Calculated properties

r²SCAN gives the (001) facet of zirconium nickel silicide ZrNiSi2 [Cmcm, No. 63] (3.8 Å film) an average nearest-neighbour interatomic distance of 2.429 Å, a vertical distance between the film's topmost and bottommost nuclei of 2.247 Å and a closest atom–atom distance of 2.291 Å.